{"compound": "CsNaThF6", "space_group": "P-3", "method": "r²SCAN shifted to the HSE06 gap", "refractive index n (λ → ∞)": 1.50, "high-frequency dielectric constant": 2.26, "refractive index at a wavelength of 589 nm": 1.51, "double refraction at long wavelengths": 0.009, "birefringence at a wavelength of 589 nm": 0.009, "Abbe number": 90}
{"compound": "Co₄MgO₈", "space_group": "C2/m", "method": "r²SCAN+U", "electron effective mass for density of states calculations [m₀]": 9.5, "conduction band effective density of states Nc at 300 K [cm⁻³]": 7.3e+20, "separation between the lowest conduction band and the next one of the same spin [eV]": 0.00, "effective mass (holes) [m₀]": 3.9, "mdh* [m₀]": 5.2, "effective valence band density of states (300 K) [cm⁻³]": 3e+20}